Simulation summary

Sn5Ge11 (P-4m2), neutral Sn vacancy (site 3 of 3), 32-atom cell, Sn-rich
functional: AM05
remark: doubtful: it includes the strain energy of another functional's geometry
E_form: 1.5 eV

Zn2InAl3O8 (R-3m), neutral O vacancy (next to 3 Al and 1 Zn), 28-atom cell, from the pure elements
functional: r2SCAN
E_form: 6.4 eV

BaZn2Al (R3m), neutral Zn vacancy (site 1 of 2), 32-atom cell, from the pure elements
functional: PBEsol
E_form: 0.8 eV

Ge11C (C2), neutral Ge self-interstitial, 24-atom cell, Ge-rich
functional: PET-OMAD-S (machine-learned potential)
E_form: 1.2 eV

CuIn (I4/m), neutral In vacancy, 24-atom cell, In-rich
functional: r2SCAN
E_form: 1.3 eV

Nb6WIr (Amm2), neutral Nb vacancy (site 2 of 4), 32-atom cell, from the pure elements
functional: PBEsol
E_form: 2.6 eV

In2NP (P3m1), neutral N vacancy (site 3 of 3), 36-atom cell, from the pure elements
functional: r2SCAN
E_form: 0.7 eV

Cr3Mn3O8 (C2/m), neutral Mn vacancy (4-fold site), 28-atom cell, from the pure elements
functional: TM
remark: not the ground state; doubtful: it includes the strain energy of another functional's geometry
E_form: 1.5 eV

TiMo3S4Se4 (P3m1), neutral S vacancy (site 1 of 4), 36-atom cell, from the pure elements
functional: HSE06+D3(BJ)
remark: doubtful: it includes the strain energy of another functional's geometry
E_form: 4.1 eV

IrPt2Zn (Cmmm), neutral Zn-on-Pt antisite, 32-atom cell, from the pure elements
functional: vdW-DF-cx
remark: doubtful: it includes the strain energy of another functional's geometry
E_form: 0.0 eV

Cd6S2Se3Te (P3m1), neutral Cd vacancy (site 6 of 6), 48-atom cell, from the pure elements
functional: HSE06
remark: doubtful: it includes the strain energy of another functional's geometry
E_form: 4.0 eV

HfGeO4 (P21212), neutral Ge-on-Hf antisite, 24-atom cell, from the pure elements
functional: r2SCAN
remark: doubtful
E_form: 6.3 eV

ordered In0.5Ga0.5N (Amm2), neutral N vacancy (site 3 of 5), 32-atom cell, from the pure elements
functional: PBEsol
E_form: 1.5 eV

Si7C3Ge4 (Cm), neutral Ge-on-Si antisite (site 3 of 7), 42-atom cell, from the pure elements
functional: PBEsol
E_form: 0.3 eV

Nb2MoAlC2 (P3m1), neutral Mo vacancy (3-fold site), 48-atom cell, from the pure elements
functional: HSE06
remark: doubtful: it includes the strain energy of another functional's geometry
E_form: 1.1 eV

Ti5Ir6Zn (C2/m), neutral Zn-on-Ir antisite (next to 4 Ir, 6 Ti and 2 Zn), 24-atom cell, from the pure elements
functional: HSE06
remark: doubtful: it includes the strain energy of another functional's geometry
E_form: 1.7 eV

RbLiTeCl6 (P312), neutral Li self-interstitial, 27-atom cell, from the pure elements
functional: r2SCAN+D4
E_form: -1.4 eV

ordered Cd0.5Hg0.5Se (I-42d), neutral Cd vacancy, 32-atom cell, from the pure elements
functional: r2SCAN+SOC
remark: doubtful: it includes the strain energy of another functional's geometry
E_form: 3.3 eV

KLaTi2O6 (C2/m), neutral O vacancy (2-fold site), 30-atom cell, from the pure elements
functional: HSE06
E_form: 5.8 eV

HgBiAs (P3m1), neutral Bi-on-As antisite, 27-atom cell, from the pure elements
functional: r2SCAN
E_form: 0.1 eV

InGa6P5As2 (R3m), neutral Ga vacancy (site 1 of 6), 42-atom cell, from the pure elements
functional: PBEsol
remark: doubtful
E_form: 4.2 eV

Ga5Al2P7 (R3m), neutral Li in an interstitial position, 42-atom cell, from the pure elements
functional: PBEsol
E_form: 0.5 eV

TiRhP (P31m), neutral Ti vacancy, 27-atom cell, from the pure elements
functional: r2SCAN
E_form: 2.9 eV

VCoGe (F-43m), neutral Ge-on-vanadium antisite, 24-atom cell, from the pure elements
functional: LDA
remark: doubtful: it includes the strain energy of another functional's geometry
E_form: 1.3 eV

Ca2IrAgC (P4/mmm), neutral C vacancy, 30-atom cell, from the pure elements
functional: PBEsol
E_form: 0.9 eV

ordered Ta0.5Nb0.5Al (P4/mmm), neutral Nb vacancy, 32-atom cell, from the pure elements
functional: PET-OMat-S (machine-learned potential)
E_form: 1.6 eV

HfZrMoN3 (P63mc), neutral Zr-on-Mo antisite, 48-atom cell, from the pure elements
functional: PBEsol
E_form: -4.1 eV

GaAlSb2 (R3m), neutral Sb vacancy (next to 4 Al), 32-atom cell, from the pure elements
functional: r2SCAN
E_form: 3.8 eV

Hf3PtS4Te4 (P2/m), neutral Te vacancy (site 2 of 2), 24-atom cell, from the pure elements
functional: r2SCAN+D3(BJ)
E_form: 2.8 eV

Al5AsSb4 (Imm2), neutral O interstitial, 50-atom cell, from the pure elements
functional: PBEsol
E_form: -1.9 eV

Sr2Au4AgSn3 (P-4m2), neutral Sr vacancy, 30-atom cell, from the pure elements
functional: GAM
remark: doubtful: it includes the strain energy of another functional's geometry
E_form: 1.4 eV

HfAuAl (F-43m), neutral Hf self-interstitial, 48-atom cell, from the pure elements
functional: SevenNet-l3i5 (machine-learned potential)
E_form: 0.7 eV